First-principles data

crystal & symmetry & case & theory & remark & result & experiment \\
\hline
HgCu2GeS2Te2 & Fmm2, #42 & (010) biaxial strain, ε∥ = +1.6%, ε⊥ = 0 & r2SCAN+SOC & - & density of electronic states g(E) within roughly 0.2 eV on either side of the Fermi level 0.074 states/eV per atom; strain energy 4.975 meV/atom; average in-plane stress (tensile positive) 1.981 GPa & - \\
Ga3Sc4N7 & R-3m, #166 & - & PET-OMat-S (machine-learned potential) & - & formation energy from the elements -1.12 eV atom⁻¹ & - \\
Ag2Pt3Pd3 & C2/m, #12 & - & EAM (force field) & - & atomic volume 15.0 Å3/atom & - \\
BaSnF6 & R-3 & - & r2SCAN+SOC & - & calculated direct band gap 6.386 eV & - \\
TaNb2 & C2/m, #12 & uniaxial strain ε = +1% along [100] & DFT (PBEsol) & doubtful: it relaxed to a cell whose proportions differ from the given one's by over 8% & lowest Γ-point phonon frequency excluding acoustic modes (imaginary reported as negative) 151.9 cm^-1 & - \\
Ga4InP5 & I-4m2, #119 & - & SevenNet-l3i5 (machine-learned potential) & - & bulk modulus 67 GPa & - \\
Sr2Ge4Sb3As & Cm, #8 & keeping the Sr2Sn4Sb3As lattice & r2SCAN meta-GGA & without LO-TO splitting & highest phonon wavenumber at q = 0 (without LO–TO splitting) 174 cm^-1 & - \\
Nb2Ta2V & C2/m, #12 & - & DFT (PBEsol) & - & formation energy from the elements 0.05 eV atom⁻¹ & - \\
Gd2BiO2 & I4/mmm & -2% biaxial strain in the (001) plane & SCAN+rVV10 & - & total magnetic moment per atom 2.80 Bohr magnetons per atom & - \\
manganese monotelluride & Cmc21, #36 & - & optB88-vdW+U+SOC & - & maximum local spin moment 4.487 μ_B; maximum absolute local orbital moment 0.018 μ_B & MnTe (NiAs type, P63/mmc): ordered moment = 5 μB (for Mn) \\
EuZnSi & P63/mmc & - & MS-PBEl & - & density of electronic states g(E) within roughly 0.2 eV on either side of the Fermi level 1.615 states/eV per atom; near-EF spin polarization 96.94 %; maximum local spin moment 6.544 μ_B & - \\
Fe2CaSi2 & I4/mmm, #139 & uniaxial strain ε = -2% along [100] & HSE12 & - & density of electronic states g(E) within roughly 0.2 eV on either side of the Fermi level 0.321 states/eV per atom; near-EF spin polarization -22.26 %; maximum local spin moment 3.181 μ_B & - \\
V2TiTaN4 & Pmm2, #25 & - & r2SCAN+SOC & - & calculated band gap Eg 0.00 eV & - \\
Hf2MnRh & P4/mmm & +1.6% uniaxial strain along [110] & MN15-L & - & density of electronic states g(E) within roughly 0.2 eV on either side of the Fermi level 0.265 states/eV per atom & - \\
Zn2Cu2LaBa & P-3m1, #164 & - & HSE06 hybrid DFT & without LO-TO splitting & highest phonon wavenumber at q = 0 (without LO–TO splitting) 145 cm^-1 & - \\
ZnMgCsBO3Br2 & R3, #146 & - & HSE06 hybrid DFT & - & ρ 3.206 g/cc; mean nearest-neighbour distance 1.992 Å; a-axis lattice constant 5.008 Å; unit cell dimension c 31.57 Å; average of the 6 shortest interatomic distances from the Cs site 3.574 Å & - \\